formula, system, method, remark, minimum intra-cluster Mg-Mg bond length [angstrom], shortest bond length to surface Se [angstrom], net Bader charge of the cluster [e], "ms of the cluster (Hirshfeld, net) [μB]", "adhesion energy of the cluster to the support, without cluster relaxation energy (positive = attractive) [eV]"
Mg_5 cluster on a 1T-PtSe2 monolayer, lowest flat-lying form, r2SCAN+rVV10, the flat form isn't level, 2.88, 2.53, 4.46, 0.0, 4.79